Computed values

Compound	Space group	Theory	Remark	Formation enthalpy [eV atom⁻¹]
V6NiPt3	No. 38	PET-OMat-S (machine-learned potential)	-	-0.37
Hf5CN4	C2/m	r2SCAN	-	-1.78
Pt7ZnCu	No. 149	r2SCAN	-	-0.22
AgSb3Te4	No. 139	BLYP	doubtful: it includes the strain energy of another functional's geometry	0.07